Calculated properties

1. Cd5SSe2Te2 (No. 160): PET-OMat-S (machine-learned potential) lowest q = 0 optical phonon frequency ν_opt (minus sign if imaginary) -41.29 cm-1
2. YRuPdSi2 (No. 119): PBEsol lowest q = 0 optical phonon frequency ν_opt (minus sign if imaginary) 133.9 cm-1, 300 K lattice-scattering resistivity in the basal plane 26.37 μΩ·cm, ρc (phonon-limited, 300 K) 13.11 μΩ·cm, λ 0.308, electronic mean free path ℓ at 300 K 8.803 nm
3. Si5C2Ge3 (No. 8): r²SCAN lowest q = 0 optical phonon frequency ν_opt (minus sign if imaginary) 98.37 cm-1
4. Ga3AlPAs3 (No. 160), +2.4% biaxial strain in the (11-20) plane, other dimensions held: PET-OMAD-S (machine-learned potential) lowest q = 0 optical phonon frequency ν_opt (minus sign if imaginary) 48.98 cm-1
5. RhAlI6 (No. 5): LDA lowest q = 0 optical phonon frequency ν_opt (minus sign if imaginary) 55.05 cm-1
6. Mg2CdZn2O5 (No. 160): r²SCAN lowest q = 0 optical phonon frequency ν_opt (minus sign if imaginary) 44.94 cm-1, κl,avg (300 K) 18.02 W/mK, lattice thermal conductivity κ⊥ (normal to c) at 300 K 23.78 W/mK, directionally averaged lattice thermal conductivity at 300 K without isotope scattering 19.14 W/mK
7. MgZn7S4Se4 (No. 156): PET-OMat-S (machine-learned potential) lowest q = 0 optical phonon frequency ν_opt (minus sign if imaginary) 26.87 cm-1, κl,avg (300 K) 8.741 W/mK, lattice thermal conductivity κ⊥ (normal to c) at 300 K 9.819 W/mK, lattice contribution to the c-axis thermal conductivity at 300 K 6.585 W/mK, directionally averaged lattice thermal conductivity at 300 K without isotope scattering 9.055 W/mK
8. Co2PtNiAlSi (I212121), -1% biaxial strain in the (100) plane: PBEsol lowest q = 0 optical phonon frequency ν_opt (minus sign if imaginary) 86.95 cm-1